Computed values

| compound | case | theory | remark | result |
|---|---|---|---|---|
| H_i in a-In-Ga-Zn-O (In:Ga:Zn = 5:1:3) | model 6 (168 atoms/cell), Fermi level at E$_C$, reservoir ½H$_2$ | HISS | a learned potential made the glass; not checked against measurements | site-minimum formation energy, charge +1 -1.30 eV; minimum formation energy across sites in the -1 charge state, excluding non-hydride configurations at -1 0.64 eV |
| bare Pt(111) | surface Pt atom (bonded to 9 Pt, and to O of the adsorbate; level with the adsorbate-free surface's top heavy atom; one of 2 alike) beside the adsorbed product of the step OMe* → O* + CH3* (earlier: OMe is adsorbed alone), coverage 0.94 per nm² | PBEsol ΔSCF on r2SCAN+rVV10 geometries | the program warned about the relaxation's electronic state; the product may have lower forms | Pt 4f7/2 core-level binding energy (CLBE, Fermi-level reference, aligned to one measured peak) 71.25 eV; Pt 4f7/2 binding energy shift relative to the substrate peak 0.19 eV |
| surface reaction SiBr$_2$N(CH$_3$)$_2$_ads → N(CH$_3$)$_2$_ads + SiBr$_2$_ads on Mo$_5$Si$_3$(110), Si termination | - | rev-vdW-DF2 | - | N-Si bond length in the transition state (breaking bond) 2.82 Å; ν$_{imag}$ of the transition state (magnitude, slab frozen) 157 cm-1; net atomic Bader charges summed over the adsorbate in the transition state -0.79 e; ZPE correction to the forward barrier -0.07 eV |
| α-cristobalite SiO$_2$(101) with a single-silanol density of 4.9 × 10^14 cm⁻² | etch step (*NH)2(*O)SiF + HF(g) + NH3(g) → (*NH)(*O)SiF2···*NH2 + NH3(g) (HF adding across the Si-N back bond, with NH3 as the proton's relay; NH in place of two of the site's O neighbours), periodic surface cell, 1.63 nm² in area | HSE06-D3(BJ)//r2SCAN+rVV10 | r2SCAN+rVV10 missed its lab check on barriers; a higher saddle may lie on the way; the saddle covers only a later part of the step | energy barrier from the adsorbed state 0.64 eV; E$_{TS}$ relative to the separated reactants -0.78 eV; overall energy barrier, desorption included (largest energy rise from any state to any later state) 0.99 eV |
| aqueous conversion of [In(C2HO4)(H2O)5]²⁺ (octahedral, singlet, ligand bound by 1 carboxyl O, protonated at carboxyl O) to [In(C2HO4)(H2O)4]²⁺ (octahedral, singlet, ligand bound by 2 carboxyl O, protonated at carboxyl O) | balanced by liquid water; ligand, in any protonation state: oxalate | ωB97M-V/SMD//B3LYP-D4 with 12 explicit outer waters and a learned potential's vibrations | not checked against measurements; unsure by about 10 kJ/mol | standard free energy change ΔG° at 25 °C 19.0 kJ/mol |
| bare C54-TiSi2(001) | Br atom (bonded to Ti of the surface; one of 2 alike) of reacted SiBr4 (split into Br2Si (on Si and Ti) and 2 × Br (on Ti)), coverage 0.64 per nm² | RPBE ΔSCF on r2SCAN+rVV10 geometries | not checked against measurements; the thin slab distorts; the surface is metastable, as it has a lower form; other products may be lower | BE(Br 3d5/2) + Φ(adsorbate-free surface) − BE(Br 3d5/2, Br bonded to Si in SiBr$_4$ gas) -4.38 eV |
| gaseous PtOF2 | name: difluorooxoplatinum | G0W0@ωB97X-D3(BJ)//ωB97X-D3(BJ) | not checked against measurements | IE of occupied level 19, numbered from the top with degenerate levels merged 32.7 eV; IE of occupied level 20, numbered from the top with degenerate levels merged 35.8 eV |
| GaN | S-Fe pair (S$_{\mathrm{N}}$–Fe$_{\mathrm{Ga}}$), charge 0, Cs symmetry, local vibrational mode: the 3rd highest of 3, in a phonon gap | DFT-r2SCAN | its lab check passed, but had no case like this | harmonic wavenumber 399 cm-1; harmonic frequency with ³⁴S substituted for the defect's ³²S 391 cm-1 |